At the rev-vdW-DF2//r2SCAN+rVV10 level, initially bare α-Al2O3(0001), after replacing 2.9 O per nm² by 2 Br each (1.37 nm² cell) (remark: a rebuilt layer, which a real surface needn't reach) shows a vacuum-level shift ΔE$_{vac}$ from the unmodified surface, with the slab-interior potential as reference of 1.78 eV.

At the HISS level, an Ag$_{Zr}$ center in m-zirconia (net spin moment: 1 μB for charge 0, 0 μB for charge -1) (remark: one charge is never the lowest (negative U); the same atoms are lower as another defect; such values missed their lab check) shows a full width at half maximum of the emission band at 0 K for electron capture at charge 0 of 0.62 eV.

According to r²SCAN, Cd on Ti's site in Ti5Si3 [P63/mcm] (the lowest of the inequivalent sites, rich limits set by the pure elements or spontaneous vacancies, ignoring other compounds) (remark: not checked against measurements) has a heat of solution of bulk cadmium at the Ti-rich limit of 2.01 eV and a heat of solution of bulk cadmium at the Si-rich limit of 0.71 eV.

According to RPBE on rescaled rev-vdW-DF2 geometries, atomic fluorine occupying a subsurface interstice of aluminum/ruthenium-terminated RuAl(110) (least strongly bound atom of the F adlayer (10.5 nm⁻², 8 per cell), lowest-energy site at a depth of 2.15 to 4.3 Å, other adatoms remaining on the surface) (remark: the same calculation in rev-vdW-DF2 missed its lab check on pure metals; metastable, as a structure with a displaced host atom lies over 1 eV lower; reference state: metastable, as a structure with a displaced host atom lies over 1 eV lower) has a ΔE relative to on-surface F of 3.35 eV.

At the PBEsol ΔSCF on r2SCAN+rVV10 geometries level, a C atom (in C8H25N4Zr; bonded to 3 H and N; one of 8 alike) of reacted Zr(NMe2)4 (turned into C8H25N4Zr (with H from the slab, on O)) on β-Si3N4(0001) with 6.0 OH and 6.0 NH per nm² (coverage 0.67 per nm²) (remark: not checked against measurements; the surface is metastable, as it has a lower form; other products may be lower) shows a C 1s core-level shift (CLS) vs. gas-phase Zr(NMe2)4 C bonded to 3 H and N, mean of 8 alike atoms of 0.11 eV.

At the ωB97M-V//ωB97X-D3(BJ) level, the gas-phase abstraction Rh(EtCp)(CO)2 + OH → Rh(cyclo[C(CH2CH2)CHCHCHCH])(CO)2 + H2O shows an Eckart tunnelling factor κ at 100 °C for the highest TS of 1, an Eckart tunnelling factor κ at 200 °C for the highest TS of 1, an Eckart tunnelling factor κ at 300 °C for the highest TS of 1 and an Eckart tunnelling factor κ at 400 °C for the highest TS of 1.

At the HSE06-D3(BJ)//r2SCAN+rVV10 level, the reaction Sn(C2H5)* + 3 F* → Sn vacancy + SnF3(C2H5)(g) at a top Sn atom (originally bonded to 6 F) on SnF$_{4}$ (001) surface (1.65 nm^2 surface supercell) (remark: not checked against measurements) shows an energy cost of releasing the etch product from the surface into the gas phase of 4.37 eV.

According to r2SCAN on HSE06 geometries, Li$_{Al}$–S$_{N}$ in wurtzite aluminum nitride (charge +1, spin 1, about Cs symmetry, nucleus: Al with 4 N at 1.87 to 1.89 Å, 1.89 Å from the atom with the most spin, mean of 4 alike) (remark: the isotropic part lacks core polarization) has an isotropic hyperfine parameter a for ²⁷Al of -13.9 MHz and a ²⁷Al dipolar hyperfine coupling b (A$_{∥}$ = a$_{iso}$ + 2b) of 0.32 MHz.